Formula	Space group	Theory	Result
MnFeIr4Ga2	P4/mmm	r2SCAN	Mn 3d projected DOS at the Fermi level (states/eV per Mn atom) 0.19; Fe 3d projected DOS at the Fermi level (states/eV per Fe atom) 0.067; Ir 5d projected DOS at the Fermi level (states/eV per Ir atom) 0.27; Ga 4s projected DOS at the Fermi level (states/eV per Ga atom) 0.008; Ga 4p projected DOS at the Fermi level (states/eV per Ga atom) 0.053
La5Ge2Te2	Cmce, orthorhombic	r2SCAN+rVV10	La 5d projected DOS at the Fermi level (states/eV per La atom) 1.21; La 4f projected DOS at the Fermi level (states/eV per La atom) 0.098; Ge 4s projected DOS at the Fermi level (states/eV per Ge atom) 0.009; Ge 4p projected DOS at the Fermi level (states/eV per Ge atom) 0.13; Te 5s projected DOS at the Fermi level (states/eV per Te atom) 0.007; Te 5p projected DOS at the Fermi level (states/eV per Te atom) 0.066
YAuGe	P63mc, hexagonal	r2SCAN	Y 4d projected DOS at the Fermi level (states/eV per Y atom) 0.26; Au 5d projected DOS at the Fermi level (states/eV per Au atom) 0.028; Ge 4s projected DOS at the Fermi level (states/eV per Ge atom) 0.006; Ge 4p projected DOS at the Fermi level (states/eV per Ge atom) 0.050
Zr4CuP	P4/mcc, tetragonal	r2SCAN	Zr 4d projected DOS at the Fermi level (states/eV per Zr atom) 0.96; Cu 3d projected DOS at the Fermi level (states/eV per Cu atom) 0.16; P 3p projected DOS at the Fermi level (states/eV per P atom) 0.13
Y4AgAl12	Im-3m, cubic	r2SCAN	Y 4d projected DOS at the Fermi level (states/eV per Y atom) 0.54; Ag 4d projected DOS at the Fermi level (states/eV per Ag atom) 0.063; Al 3p projected DOS at the Fermi level (states/eV per Al atom) 0.20
HfCr2Al5	I4/mmm	r2SCAN	Hf 5d projected DOS at the Fermi level (states/eV per Hf atom) 0.63; Cr 3d projected DOS at the Fermi level (states/eV per Cr atom) 0.62; Al 3p projected DOS at the Fermi level (states/eV per Al atom) 0.19
ScTiIn2	P4/mmm	r2SCAN	Sc 3d projected DOS at the Fermi level (states/eV per Sc atom) 0.39; Ti 3d projected DOS at the Fermi level (states/eV per Ti atom) 0.31; In 5s projected DOS at the Fermi level (states/eV per In atom) 0.011; In 5p projected DOS at the Fermi level (states/eV per In atom) 0.11
La3Ga4Si4	C2/m, monoclinic	r2SCAN	La 5d projected DOS at the Fermi level (states/eV per La atom) 0.51; La 4f projected DOS at the Fermi level (states/eV per La atom) 0.12; Ga 4s projected DOS at the Fermi level (states/eV per Ga atom) 0.055; Ga 4p projected DOS at the Fermi level (states/eV per Ga atom) 0.15; Si 3p projected DOS at the Fermi level (states/eV per Si atom) 0.19
Pt2NiGe	I4/mcm, tetragonal	r2SCAN	Pt 5d projected DOS at the Fermi level (states/eV per Pt atom) 0.18; Ni 3d projected DOS at the Fermi level (states/eV per Ni atom) 0.38; Ge 4s projected DOS at the Fermi level (states/eV per Ge atom) 0.005; Ge 4p projected DOS at the Fermi level (states/eV per Ge atom) 0.050
La3Ga4Si6	P-3m1, trigonal	r2SCAN	La 5d projected DOS at the Fermi level (states/eV per La atom) 0.49; La 4f projected DOS at the Fermi level (states/eV per La atom) 0.12; Ga 4s projected DOS at the Fermi level (states/eV per Ga atom) 0.23; Ga 4p projected DOS at the Fermi level (states/eV per Ga atom) 0.24; Si 3p projected DOS at the Fermi level (states/eV per Si atom) 0.22
Ba2MgPd4Sn3	P-4m2	r2SCAN	Ba 5d projected DOS at the Fermi level (states/eV per Ba atom) 0.68; Pd 4d projected DOS at the Fermi level (states/eV per Pd atom) 0.28; Sn 5s projected DOS at the Fermi level (states/eV per Sn atom) 0.040; Sn 5p projected DOS at the Fermi level (states/eV per Sn atom) 0.90
Y3Ni3Cu	Cmcm, orthorhombic	r2SCAN	Y 4d projected DOS at the Fermi level (states/eV per Y atom) 0.76; Ni 3d projected DOS at the Fermi level (states/eV per Ni atom) 0.32; Cu 3d projected DOS at the Fermi level (states/eV per Cu atom) 0.10
Sr2Cu2In	Immm, orthorhombic	r2SCAN	Sr 4d projected DOS at the Fermi level (states/eV per Sr atom) 0.44; Cu 3d projected DOS at the Fermi level (states/eV per Cu atom) 0.081; In 5s projected DOS at the Fermi level (states/eV per In atom) 0.029; In 5p projected DOS at the Fermi level (states/eV per In atom) 0.98
Sc6Fe2Pd	Immm	r2SCAN	Sc 3d projected DOS at the Fermi level (states/eV per Sc atom) 0.89; Fe 3d projected DOS at the Fermi level (states/eV per Fe atom) 0.61; Pd 4d projected DOS at the Fermi level (states/eV per Pd atom) 0.14
CaMnFeP2	I-4m2	r2SCAN	Ca 3d projected DOS at the Fermi level (states/eV per Ca atom) 0.11; Mn 3d projected DOS at the Fermi level (states/eV per Mn atom) 0.20; Fe 3d projected DOS at the Fermi level (states/eV per Fe atom) 0.82; P 3p projected DOS at the Fermi level (states/eV per P atom) 0.058
Mn2Pu3N6	I4/mmm, tetragonal	r2SCAN	Mn 3d projected DOS at the Fermi level (states/eV per Mn atom) 0.34; Pu 6d projected DOS at the Fermi level (states/eV per Pu atom) 0.11; Pu 5f projected DOS at the Fermi level (states/eV per Pu atom) 2.02; N 2p projected DOS at the Fermi level (states/eV per N atom) 0.056